DFT (r2SCAN) gives Li29MgZnO(CN2)15(NH2) (Cm, #8) a bulk modulus of 50 GPa.

BEEF-vdW gives TiCoGa5 (P4/mmm, #123) a volume of 15.7 Å³ per atom.

DFT (r2SCAN) predicts that the ThTiN2 (101) surface (Pmmn, #59) has a work function of 3.18 eV.

DFT (r2SCAN) predicts that Lu3YO6 (R3, #146) has a net magnetic moment of 0.00 μB per atom.

DFT (r2SCAN) gives Hf3NiAs7 (Pnma) a net magnetic moment of 0.00 μB per atom.

DFT (r2SCAN) gives the NiPd3Be4 (111) surface (P4/mmm, #123) (no spin) a work function of 4.91 eV.

G0W0 from r2SCAN gives TlHo2(AsO4)3 (I41/a) (remark: 4f levels left out) a calculated band gap by G0W0 of 4.05 eV.

r2SCAN+U predicts that YbPtInGa (Pnma) has an energy of the trivalent state above the divalent one of 0.27 eV per ion and a shrinkage in volume from the divalent to the trivalent state of 4.9 %.

hybrid DFT (HSE06) gives IrOsSbTeSeS (Pca21, #29) a calculated least direct gap of 1.20 eV and a calculated band gap with spin-orbit coupling of 0.96 eV.

DD-r2SCANH with spin-orbit coupling predicts that Ba3Sc2O6 (I4/mmm, #139) has an excess of the least direct gap over the band gap by DD-r2SCANH of 0.00 eV.

hybrid DFT (HSE06) gives Li2PaI6 (Pnma, #62) a calculated band gap of 3.23 eV.

r2SCAN+rVV10 gives SrIrSb (Pnma) a calculated band gap of 0.00 eV.

DFT (r2SCAN) gives NiW4S8 (P21/m, #11) a net magnetic moment of 0.00 μB per atom.

HSE06+D3 gives Ba2CuScO3Te (P4/nmm, #129) a calculated band gap of 2.09 eV.

hybrid DFT (HSE06) gives CaMgTe2 (R-3m, #166) a calculated least direct gap of 3.24 eV and a calculated band gap with spin-orbit coupling of 2.10 eV.

DFT (r2SCAN) predicts that SmRuGe (I4/mmm, #139) has a bulk modulus of 86 GPa.

r2SCAN+rVV10 predicts that the Ti2Pt2PbSn (211) surface (P-4m2, #115) (remark: may be polar) has a surface energy of 2.04 J/m².

r2SCAN+rVV10 gives Ca7Cd4Sb4Te5 (P-3m1, #164) a density of 5.06 g/cm³, an energy above competing phases of 17 meV/atom and a cohesive energy of 3.45 eV/atom.

the learned potential PET-MAD (at PBEsol's structures) predicts that LuHf2Ta4N8 (P2/m, #10) has a formation energy by a learned potential of -1.503 eV per atom, a height above the mixture of other formulas by a learned potential of 98 meV per atom and a pressure by a learned potential at DFT's cell of 3.5 GPa.

r2SCAN+rVV10 predicts that Ti6Au3Tl (P-6m2, #187) (remark: the magnetic order is undecided) has a net magnetic moment of 0.00 μB per atom.

r2SCAN+rVV10 gives the V8GaC4 (100) surface (C2/m, #12) a work function of 4.17 eV.

DFT (r2SCAN) predicts that TiVN2 (R-3m, #166) has a shear modulus of 192 GPa and a Young's modulus of 467 GPa.

DFT (r2SCAN) gives ScTiC (Pmmn, #59) a net magnetic moment of 0.00 μB per atom.

DFT (r2SCAN) gives Ba2BiAlO6 (P-3m1, #164) a formation energy of -2.44 eV per atom.

hybrid DFT (HSE06) predicts that CaCu2TiO4 (C2/c, #15) has a volume of 13.0 Å³ per atom.

r2SCAN+rVV10 gives Ga2Cr7Te16 (R-3m, #166) a net magnetic moment of 0.00 μB per atom.

DFT (r2SCAN) gives TiCoGe (P-62m, #189) a density of 7.27 g/cm³, an energy above competing phases of -16 meV/atom, a cohesive energy of 5.00 eV/atom and a states at Fermi level of 0.29 per eV per atom.

hybrid DFT (HSE06) predicts that ThHf2O6 (Pnma, #62) has a calculated least direct gap of 6.52 eV, a density of 9.44 g/cm³ and an energy above competing phases of 49 meV/atom.

r2SCAN+rVV10 predicts that KBi2OS2Cl (P4/nmm, #129) has a volume of 23.4 Å³ per atom.

r2SCAN+rVV10 predicts that Sn4SF6 (R3) has a volume of 18.8 Å³ per atom.

DFT-PBEsol predicts that Mg5Pd2Pt4Tl (P4/mmm, #123) has a volume of 15.8 Å³ per atom.

r2SCAN+rVV10 gives Cs2MgBr4 (I4/mmm, #139) a density of 4.03 g/cm³, an energy above competing phases of 14 meV/atom and a cohesive energy of 3.27 eV/atom.